1. InCdTlI3Br3 (P1): HSE06 I–neighbour distance averaged over the 2 closest atoms 2.938 Å